* monoclinic InGaZnO4 (IGZO) (P2/m, no. 10), vacancy-Zn pair (v(O)–Zn(Ga)), Ga and Zn ordered in rows, charge 0, spin 1/2, on the O site with 2 Ga and 2 Zn at a mean 1.99 Å, about Cs symmetry, nucleus: Ga with 5 O at 1.86 to 2.17 Å, 3.35 Å from the atom with the most spin, mean of 2 alike: PBEsol on HSE06 geometries (remark: this charge is never the stable one; the isotropic part lacks core polarization) isotropic hyperfine parameter a(⁶⁹Ga) 43.9 MHz, axial hyperfine coupling constant b of ⁶⁹Ga (with A∥ = a + 2b) 0.77 MHz
* β-gallium oxide, As substituting for Ga, charge +1, spin 1/2, on the Ga site with 4 O at a mean 1.84 Å, about Cs symmetry, nucleus: Ga with 6 O at 1.93 to 2.07 Å, 3.35 Å from the atom with the most spin, mean of 2 alike: DD-PBE0 on HSE06 geometries (remark: this charge is never the stable one; the isotropic part lacks core polarization) isotropic hyperfine parameter a(⁶⁹Ga) 35.4 MHz, axial hyperfine coupling constant b of ⁶⁹Ga (with A∥ = a + 2b) 2.76 MHz
* hexagonal gallium nitride, H-Ca pair (H(i)–Ca(Ga)), charge +1, spin 1/2, about C1 symmetry, nucleus: Ga with 4 N at 1.91 to 1.98 Å, 1.98 Å from the atom with the most spin: r2SCAN on HSE06 geometries (remark: the isotropic part lacks core polarization; in a test radical the isotropic part was over 25% off the all-electron value) isotropic hyperfine parameter a(⁶⁹Ga) -80.8 MHz, axial hyperfine coupling constant b of ⁶⁹Ga (with A∥ = a + 2b) 1.55 MHz
* zinc-blende gallium arsenide, H-As pair (H(i)–As(Ga)), charge 0, spin 1/2, about C3v symmetry, nucleus: Ga with 4 As at 2.44 to 2.45 Å, 2.45 Å from the atom with the most spin, mean of 6 alike: HSE06 (remark: this charge is never the stable one; rough, as it's sensitive to the k-mesh; the isotropic part lacks core polarization) isotropic hyperfine parameter a(⁶⁹Ga) -13.6 MHz, axial hyperfine coupling constant b of ⁶⁹Ga (with A∥ = a + 2b) 0.59 MHz
* rutile tin dioxide (P4_2/mnm, no. 136), Sb-Ga pair (Sb(Sn)–Ga(Sn)), charge +1, spin 1/2, about Cs symmetry, nucleus: Ga with 6 O at 1.96 to 2.16 Å, part of the defect, 2.16 Å from the atom with the most spin: PBEsol on HSE06 geometries (remark: the isotropic part lacks core polarization) isotropic hyperfine parameter a(⁶⁹Ga) -38.8 MHz, axial hyperfine coupling constant b of ⁶⁹Ga (with A∥ = a + 2b) 0.43 MHz
* wurtzite aluminum nitride (P6_3mc, no. 186), H-Ga pair (H(i)–Ga(Al)), charge 0, spin 1/2, about Cs symmetry, nucleus: Ga with 4 N at 1.94 to 1.95 Å, part of the defect, 2.46 Å from the atom with the most spin: DD-PBE0 on HSE06 geometries (remark: this charge is never the stable one; the isotropic part lacks core polarization) isotropic hyperfine parameter a(⁶⁹Ga) 18.7 MHz, axial hyperfine coupling constant b of ⁶⁹Ga (with A∥ = a + 2b) 1.36 MHz
* zinc-blende GaP (F-43m), vacancy of Ga next to interstitial H, charge -1, spin 1/2, about Cs symmetry, nucleus: Ga with 4 P at 2.34 to 2.39 Å, 5.83 Å from the atom with the most spin, mean of 2 alike: DD-PBE0 on HSE06 geometries (remark: the isotropic part lacks core polarization) isotropic hyperfine parameter a(⁶⁹Ga) 30.5 MHz, axial hyperfine coupling constant b of ⁶⁹Ga (with A∥ = a + 2b) 4.70 MHz